| Formula | Space group | Case | expt. | Functional | Result |
|---|---|---|---|---|---|
| Ge3C | P3m1 | - | - | GFN1-xTB (tight binding) | incompressibility 95 GPa |
| AlN | F-43m | - | band gap = 5.34 eV (zincblende) | PBE | calculated bandgap energy 3.31 eV |
| ordered W0.5Mo0.5O3 | Pmm2 | -0.75% uniaxial strain along [001] | - | LDA | energy difference ΔE with respect to the unstrained lattice 0.664 meV atom⁻¹; longitudinal stress in uniaxial tension (+) or compression (−) -2.105 GPa |
| AlGaAsSb | P3m1 | on the lattice of GaAlPSb | - | GW (G0W0@PBE) | calculated bandgap energy 1.01 eV |
| Au2CuSn3 | P63/mmc | -1.5% biaxial strain in the (0001) plane | - | r2SCAN | relative change in the (0001) interplanar spacing 1.133 % |
| HfNb7C2N6 | Pmm2 | - | - | PET-OMat-S (machine-learned potential) | cell volume per atom 11.2 A^3/atom |
| ordered Hf0.5Zr0.5S2 | - | 2D sheet, -1% biaxial strain in its plane | - | LDA | calculated bandgap energy 0.89 eV |
| Cd2Mg2SeTe3 | Amm2 | - | - | PBE | effective mass of electrons 0.12 m0 |